Calculations on PbSiP2 [R3m] (at 8 GPa) with rVV10 yield a change in volume of -16.47 %.
Calculations on tetragonal Sr2HfTiO6 [P4/mmm] (4 GPa) with GGA-PBEsol yield a change in volume of -2.104 %.
With GGA-PBE, we obtain for tetragonal Pb2HfTiO6 [P4/mmm] (8 GPa) a change in volume of -4.249 %.
Calculations on moschelite (mercurous iodide) [I4/mmm] (2 GPa) with r2SCAN+D3(BJ) yield a change in volume of -8.992 %.
With GGA-PBEsol, we obtain for 2H-germanium (3 GPa) a change in volume of -4.040 %.
With GGA-PBE, we obtain for In2Al2BN5 [R3m] (at 12 GPa) a change in volume of -6.360 %.
With GGA-PBEsol, we obtain for tetragonal Ba2BiNbO6 [P4/mmm] (2 GPa) a change in volume of -1.465 %.
Calculations on hexagonal Bi2InGaO6 [P-6m2] (6 GPa) with GGA-PBEsol yield a change in volume of -3.671 %.
With GGA-PBEsol, we obtain for rhombohedral Mn2OSe [R-3m] (5 GPa) a change in volume of -4.181 %.
With GGA-PBE, we obtain for TaNb4N5 [R-3m] (at 6 GPa) a change in volume of -1.829 %.
With GGA-PBEsol, we obtain for YNbO4 [P-4m2] (at 12 GPa) a change in volume of -5.667 %.
With GGA-PBE, we obtain for tetragonal La2ScAlO6 [P4/mmm] (20 GPa) a change in volume of -9.080 %.
With PBE+D3(BJ), we obtain for trigonal WMoTa2S8 [P3m1] (1 GPa) a change in volume of -1.836 %.
Calculations on trigonal TaReSe3Te [P3m1] (3 GPa) with PBE+D3(BJ) yield a change in volume of -5.752 %.
With GGA-PBEsol, we obtain for Ti2CoAl3 [P4mm] (at 7.5 GPa) a change in volume of -5.125 %.
Calculations on trigonal Ge5C7 [P3m1] (1 GPa) with rVV10 yield a change in volume of -0.963 %.
With r2SCAN meta-GGA, we obtain for TlBiS2 [R-3m] (at 4 GPa) a change in volume of -7.130 %.
Calculations on tetragonal CaMgTe2Se8 [I-4] (4 GPa) with GGA-PBEsol yield a change in volume of -6.348 %.
With GGA-PBEsol, we obtain for rhombohedral InGa6As7 [R3m] (6 GPa) a change in volume of -7.304 %.
With GGA-PBE, we obtain for trigonal Hf4Mo2BN [P-3m1] (16 GPa) a change in volume of -7.754 %.
With GGA-PBE, we obtain for hexagonal W5MoN6 [P-6m2] (5 GPa) a change in volume of -1.325 %.
With GGA-PBEsol, we obtain for beta-silicon nitride (9 GPa) a change in volume of -3.419 %.
Calculations on Mo3Fe3Al2C2 [P-4m2] (at 4 GPa) with GGA-PBE yield a change in volume of -1.814 %.
Calculations on tetragonal WReO6 [P4/mmm] (6 GPa) with GGA-PBEsol yield a change in volume of -2.218 %.
Calculations on stannite-type CuZn2InSe4 (1.5 GPa) with GGA-PBE yield a change in volume of -2.538 %.
With r2SCAN meta-GGA, we obtain for trigonal Ti2Si3C5 [P3m1] (8 GPa) a change in volume of -3.713 %.
Calculations on tetragonal ZnGaAlSe4 [I-4] (2 GPa) with r2SCAN meta-GGA yield a change in volume of -4.034 %.
With r2SCAN meta-GGA, we obtain for hexagonal strontium zirconium selenide (SrZrSe3) [P6_3/mmc] (1 GPa) a change in volume of -2.281 %.
With GGA-PBE, we obtain for hexagonal Cd2SeTe [P-6m2] (3 GPa) a change in volume of -4.926 %.
With GGA-PBE, we obtain for HgZnSTe [R3m] (at 4 GPa) a change in volume of -6.917 %.
Calculations on rhombohedral ZrSi3O8 [R3m] (1.5 GPa) with GGA-PBE yield a change in volume of -1.266 %.
Calculations on tetragonal TiSi5N8 [I-4] (3 GPa) with DFT-LDA yield a change in volume of -1.172 %.